Task: estimate the r²SCAN result for an O atom (bonded to 1 In and 2 Ga at 1.85 to 2.31 Å) in amorphous In-Ga-Zn oxide (In:Ga:Zn = 3:2:1) (defect-free, quenched sample 5) (remark: such values missed their lab check; a learned potential made the glass; the sign means little, as η is near 1).
Answer: NQCC C_Q for ¹⁷O -3.88 MHz and EFG tensor asymmetry 0.99

Task: estimate the harmonic transition-state theory on rev-vdW-DF2 result for the reaction SiHCl3* → SiCl3* + H* on Si-terminated PtSi(011) (axes b < a < c) precovered with 3.8 PF3 per nm² (surface cell area 1.58 nm²) (remark: this method missed its lab check on clean surfaces' barriers; the layer has a lower arrangement that the search missed; may be too fast, as any rise to the separated fragments isn't counted).
Answer: base-10 logarithm of the forward reaction rate constant in s⁻¹ at 200 °C 8.0, base-10 logarithm of the forward reaction rate constant in s⁻¹ at 300 °C 8.7, base-10 logarithm of the forward reaction rate constant in s⁻¹ at 400 °C 9.2 and base-10 logarithm of the reaction probability per incident gas molecule at 300 °C, if not blocked by the layer -3.8

Task: estimate the PBEsol result for the band of the symmetric C-H stretch of CH3 bonded to C (2 modes per cell) at the reacting site after the step ZnEt2 → ZnEt* + Et* on bare (0001)-oriented Ru (cell area 1.0 nm²) (remark: not checked against measurements; the product may have lower forms).
Answer: per-cell infrared absorption intensity for light polarized normal to the surface 20 km/mol

Task: estimate the rev-vdW-DF2 result for the reaction Si3H8* → SiH3SiH2* + SiH3* on Si-terminated NbSi2(10-12) precovered with 6.5 Br per nm² (1.53 nm² cell) (remark: this method missed its lab check on clean surfaces' barriers; the surface itself rearranges; an adsorbed state may be short-lived; the layer rearranges into a higher form than its reference, and a lower one may exist; only an estimate, as no saddle converged).
Answer: activation energy (Ea) relative to the adsorbed reactant state 2.13 eV

Q: What does G0W0@ωB97X-D3(BJ)//ωB97X-D3(BJ) give for gaseous CdCl (name: cadmium monochloride) (remark: not checked against measurements)?
A: The binding energy of occupied level 1, counted from the highest, with levels of like energy grouped is 8.6 eV, the binding energy of occupied level 2, counted from the highest, with levels of like energy grouped is 10.8 eV, the binding energy of occupied level 3, counted from the highest, with levels of like energy grouped is 11.6 eV, the binding energy of occupied level 4, counted from the highest, with levels of like energy grouped is 12.3 eV, the binding energy of occupied level 5, counted from the highest, with levels of like energy grouped is 18.8 eV and the binding energy of occupied level 6, counted from the highest, with levels of like energy grouped is 19.0 eV.

Task: estimate the r2SCAN + T-matrix and Boltzmann transport result for Mg on the In site in ZnInGaO₄ [R3m, #160] (modeled as ordered, q = -1 defects at 1E20/cm³, no phonon scattering by electrons or holes) (remark: this method missed its lab check on dopants that give free carriers; the defect's scattering is probably a little low; the real, disordered material conducts heat much less well).
Answer: lattice thermal conductivity along the c axis at 300 K 16.4 W m-1 K-1

Q: What does r2SCAN ΔSCF give for a Zn atom (neighbours O at 1.93, 2.01, 2.04, 2.16 and 2.26 Å; nearest metal Zn at 2.84 Å; 2.36 Å from the defect) at interstitial H (charge +1; as a hydroxyl; nearest metals Zn at 2.4 Å, In at 2.6 Å, Zn at 2.7 Å, In at 2.7 Å and In at 2.8 Å) in amorphous In-Zn oxide (In:Zn = 5:1) (remark: not checked against measurements; a learned potential made the glass; without the cell's charged background, about 0.2 eV higher per unit of positive charge)?
A: The Zn 2p core-level shift (CLS) from the mean Zn binding energy in the pristine film is 0.35 eV.

Q: What does r²SCAN give for K in solid solution in ScAl [Pm-3m, #221] (chemical-potential range limited by precipitation of the pure elements or by vacancies forming spontaneously, without other compounds as competing phases) (remark: this method missed its lab check; this route is in doubt)?
A: The activation energy for Al-vacancy-mediated diffusion at equilibrium under Sc-rich conditions, referenced to the most stable site is 3.20 eV and the activation energy for Al-vacancy-mediated diffusion at equilibrium under Al-rich conditions, referenced to the most stable site is 6.16 eV.